InSrAs (P3m1, No. 156) was studied in SevenNet-l3i5 (machine-learned potential), where its bulk modulus K equals 30 GPa.
In2Ag2Te3Se (Fmm2, No. 42) was studied in PBEsol, where its bulk modulus K equals 47 GPa.